## hexagonal diamond Si [P63/mmc], at 2 GPa
SCC-DFTB (tight binding) results
harmonic mean of the directional hole effective masses: 0.226 m_0
experiment: Si (Fd-3m) at ambient pressure: hole mass = 0.5 m_e (single effective mass)

## trigonal ordered In0.5Sc0.5N [P3m1]
DFT-LDA results
remark: doubtful
harmonic mean of the directional hole effective masses: 0.645 m_0

## zinc-blende AlP [F-43m], +2.4% uniaxial strain along [001]
DFT-LDA results
harmonic mean of the directional hole effective masses: 0.343 m_0
total energy per atom referenced to zero strain: 3.139 meV atom⁻¹
uniaxial stress (tension positive): 2.178 GPa

## ZnTe [F-43m]
PBE+U results
harmonic mean of the directional hole effective masses: 0.205 m_0
experiment: hole mass = 0.65 m_e (298 K)

## rhombohedral NbKO3, at 6 GPa
r2SCAN+rVV10 results
remark: doubtful
harmonic mean of the directional hole effective masses: 1.431 m_0

## HfNiGe [F-43m], -1.2% biaxial strain in the (001) plane
WC results
harmonic mean of the directional hole effective masses: 0.529 m_0
total energy per atom referenced to zero strain: 4.611 meV atom⁻¹
average in-plane stress (tensile positive): -3.715 GPa

## tetragonal ordered CdS0.5Se0.5 [P-4m2], -1% uniaxial strain along [001]
DFT (PBEsol) results
harmonic mean of the directional hole effective masses: 0.193 m_0
total energy per atom referenced to zero strain: 0.262 meV atom⁻¹
uniaxial stress (tension positive): -0.258 GPa

## rhombohedral LaGaO3 [R-3c]
mBJ results
remark: doubtful
harmonic mean of the directional hole effective masses: 1.404 m_0

## beta-SrCN2 [R-3m]
DFT-LDA results
harmonic mean of the directional hole effective masses: 0.830 m_0

## NaTlO2 [R-3m]
r2SCAN+rVV10 results
harmonic mean of the directional hole effective masses: 1.116 m_0

## wurtzite ZnSe [P63mc]
RPBE results
harmonic mean of the directional hole effective masses: 0.279 m_0
experiment: ZnSe (F-43m): hole mass = 0.6 m_e (density-of-states)

## zinc-blende BP [F-43m]
DFT (PBEsol) results
harmonic mean of the directional hole effective masses: 0.275 m_0

## periclase (MgO), -3.6% biaxial strain in the (111) plane, other dimensions held
LAK results
harmonic mean of the directional hole effective masses: 0.919 m_0
total energy per atom referenced to zero strain: 36.97 meV atom⁻¹
average in-plane stress (tensile positive): -19.37 GPa

## BN [P-6m2], -4.5% biaxial strain in the (0001) plane, other dimensions held
r2SCAN meta-GGA results
remark: doubtful
harmonic mean of the directional hole effective masses: 0.883 m_0

## rhombohedral GeC [R-3m], +3% uniaxial strain along [1-100], other dimensions held
DFT-LDA results
harmonic mean of the directional hole effective masses: 0.302 m_0

## monoclinic GaAlBa2Si2H2 [Cm]
DFT (PBEsol) results
harmonic mean of the directional hole effective masses: 0.654 m_0
G_VRH: 41.77 GPa
E_VRH: 99.37 GPa
ω_max(Γ) of the simulation cell: 1260 cm^-1
energy relative to the composition-weighted average of BaGaSiH and BaAlSiH in their P3m1 forms: 1.000 meV atom⁻¹
polycrystalline Poisson's ratio ν (Hill average): 0.189

## tetragonal ordered In0.25Al0.75P [P-4m2]
DFT-LDA results
harmonic mean of the directional hole effective masses: 0.306 m_0

## tetragonal NaCsS [P4/nmm], at 1 GPa
DFT (PBEsol) results
harmonic mean of the directional hole effective masses: 1.211 m_0

## rhombohedral ZnCS3 [R-3c]
mBJ results
remark: doubtful
harmonic mean of the directional hole effective masses: 0.931 m_0

## antifluorite Rb2Se [Fm-3m], at 0.5 GPa
PBEsol+D3+SOC results
harmonic mean of the directional hole effective masses: 2.348 m_0

## rhombohedral ZnBeSe2 [R3m], +1% biaxial strain in the (0001) plane
DFT (PBE) results
harmonic mean of the directional hole effective masses: 0.340 m_0

## 2H-AlN, -2.25% biaxial strain in the (0001) plane, other dimensions held
AM05 results
harmonic mean of the directional hole effective masses: 0.784 m_0
total energy per atom referenced to zero strain: 17.61 meV atom⁻¹
average in-plane stress (tensile positive): -12.60 GPa

## zinc-blende ZnS [F-43m], +3% uniaxial strain along [001]
TASK results
harmonic mean of the directional hole effective masses: 0.451 m_0
experiment: unstrained ZnS (zincblende, F-43m): hole mass = 0.59 m_e (300 K)

## cubic GaB3P4 [P-43m]
DFT (PBE) results
harmonic mean of the directional hole effective masses: 0.249 m_0
G_VRH: 106.5 GPa
E_VRH: 251.6 GPa
ω_max(Γ) of the simulation cell: 692.9 cm^-1
energy relative to the composition-weighted average of BP and GaP in their F-43m forms: 237.4 meV atom⁻¹
polycrystalline Poisson's ratio ν (Hill average): 0.181